Calculations on Be2Hg5Cd3S2Te8 [Pm] with HSE yield a formation energy of -0.36 eV atom⁻¹.
With r²SCAN, we obtain for Pd3Ca2Sb [P63/mmc] a formation energy of -0.83 eV atom⁻¹.
Calculations on SnCaRb2 [Cmcm] with optB88-vdW yield a formation energy of -0.23 eV atom⁻¹.
With HSE, we obtain for Zn2Hg2CdS5 [Cm] a formation energy of -0.60 eV atom⁻¹.
With PET-OMat-S (machine-learned potential), we obtain for WNb3C4 [Fmm2] a formation energy of -0.17 eV atom⁻¹.
With LDA, we obtain for CuAuZr [P-6m2] (remark: doubtful: it includes the strain energy of another functional's geometry) a formation energy of -0.42 eV atom⁻¹.
Calculations on InTlSe [C2/m] with LDA (remark: doubtful: it includes the strain energy of another functional's geometry) yield a formation energy of -0.32 eV atom⁻¹.
With vdW-DF2, we obtain for Cu6PtPdCd4 [R-3m] (remark: doubtful: it includes the strain energy of another functional's geometry) a formation energy of -0.05 eV atom⁻¹.
With r²SCAN, we obtain for GaIn4Ti5 [P4/mmm] a formation energy of -0.31 eV atom⁻¹.
Calculations on a sheet of V2Hf3S10 [C2/m] (number of layers: 1) with r²SCAN+D3(BJ) yield a formation energy of -1.45 eV atom⁻¹.
With SCAN, we obtain for NbMg2Ca3O6 [C2] (remark: doubtful: it includes the strain energy of another functional's geometry) a formation energy of -2.74 eV atom⁻¹.
Calculations on SrCaAuN [Cmcm] with LDA (remark: doubtful: it includes the strain energy of another functional's geometry) yield a formation energy of -0.90 eV atom⁻¹.
With GAM, we obtain for Si2Ge [P43212] a formation energy of 0.29 eV atom⁻¹.
Calculations on HgCdMg2TeSe3 [P1] with GGA-PBEsol yield a formation energy of -0.72 eV atom⁻¹.
Calculations on Pb3SnMo12 [Fm-3] with r²SCAN yield a formation energy of 0.33 eV atom⁻¹.
With BEEF-vdW, we obtain for Fe3Ta2La [P4/mmm] (remark: doubtful: it includes the strain energy of another functional's geometry) a formation energy of 0.02 eV atom⁻¹.
Calculations on Sr2MgZn [P4/mmm] with GGA-PBEsol yield a formation energy of -0.10 eV atom⁻¹.
With r²SCAN, we obtain for RuV3Zr2 [P63/mmc] a formation energy of -0.28 eV atom⁻¹.
With r²SCAN, we obtain for Sn2Pd7AgAu2 [Cm] (remark: doubtful: it includes the strain energy of another functional's geometry) a formation energy of -0.26 eV atom⁻¹.
Calculations on Hf5Se4 [I4/m] with GGA-PBEsol yield a formation energy of -1.02 eV atom⁻¹.
With MACE-MPA-0 (machine-learned potential), we obtain for Ni2Co5Ru2Fe [Cm] a formation energy of 0.09 eV atom⁻¹.
With GGA-PBEsol, we obtain for CoFe7 [Fm-3m] (remark: doubtful) a formation energy of 0.06 eV atom⁻¹.
With SevenNet-0 (machine-learned potential), we obtain for Cd5Zn3SeTe7 [Pmm2] a formation energy of -0.50 eV atom⁻¹.
With HSE, we obtain for Cu7Rh3 [C2/m] (remark: doubtful: it includes the strain energy of another functional's geometry) a formation energy of 0.06 eV atom⁻¹.